SCAN predicts that the (100) surface of GaPO4 (I-4) (4.9 Å film) has a CBM depth below vacuum of 5.09 eV.
PBE gives N substituting for O (NO) (next to 2 Hf) in GeHf2O6 (C222) (16.7% N-doped) a total spin moment ms of the cell of 1 μB.
PBE+D3(BJ) gives a 2D sheet of GeAsSe (Pnna) (1 ML) a heat of formation of -0.05 eV/atom.
r2SCAN predicts that a 2D sheet of tantalum disulfide has an E_vac − EF of 5.20 eV.
TPSS predicts that TiHf7C4N4 (Pmm2) has a density of states within about 0.4 eV of the Fermi energy of 0.190 states/eV per atom.
PBE gives Pt2Zr2GeSi (R3m) a unit cell dimension a of 4.360 Å, a c-axis lattice parameter of 21.36 Å, a density ρ of 9.535 g/cc, a mean nearest-neighbor separation of 2.649 Å and a shortest interatomic distance d_min of 2.632 Å.
r2SCAN+D3(BJ) predicts that a 2D sheet of Sn5CdO6 (Pmm2) (thickness of 2 layers) (remark: doubtful) has a CBM depth below vacuum of 3.25 eV.
LDA predicts that a 2D sheet of scacchite (manganese(II) chloride) (R-3m) (thickness of 3 layers) (remark: not the ground state) has a VBM depth below vacuum of 6.37 eV.
PBE gives the (11-20) surface of GeSiCSn (R3m) (7.5 Å film) a CBM depth below vacuum of 4.28 eV.
r2SCAN0 predicts that Sn4Ge7Si (P3m1) (remark: doubtful) has a theoretical largest energy gap near the Fermi level of 0.281 eV and a theoretical gap between the highest occupied and lowest unoccupied levels of 0.281 eV.
PBE+D3(BJ) predicts that the neutral In vacancy (VIn) (site 2 of 2) in indium monosulfide (P-6m2) (biaxial ε∥ = +3% on (0001), 32 atoms/cell) (remark: doubtful: the moment doesn't fit the electron count, so bands are partly filled on this k-mesh) has a total spin moment ms of the cell of 0.778 μB and a largest atomic spin magnetic moment of 0.065 μB.
PBE+D3(BJ) gives the (100) surface of Al5P3As2 (Imm2) (7.9 Å film) (remark: doubtful: it includes the strain energy of another functional's geometry) a γ_surf of 1.10 J/m2.
HSEsol gives CuBaF4 (Cmc2_1) a theoretical gap between the highest occupied and lowest unoccupied levels of 2.989 eV and a largest atomic spin magnetic moment of 0.837 μB.
WC gives the (110) surface of rock-salt PbTe (Fm-3m) (11.6 Å film) a CBM depth below vacuum of 4.34 eV. Experimentally, PbTe (Fm-3m) has an electron affinity of 4.6 eV.
HSE06@PBE predicts that a neutral Ga-on-B antisite defect (GaB) in GaBP2 (R3m) (periodic cell with 28 atoms) (remark: doubtful) has a theoretical largest energy gap near the Fermi level of 1.325 eV and a theoretical gap between the highest occupied and lowest unoccupied levels of 1.325 eV.
vdW-DF-C09 predicts that the (11-20) PbMgCSe surface (R3m) (3.9 Å slab) has a CBM depth below vacuum of 4.42 eV.